1. kyawthuite (BiSbO4) (space group #15): r2SCAN electron band mass 0.76 m0
2. In3AsSe3 (space group #186): r²SCAN+rVV10 electron band mass 0.16 m0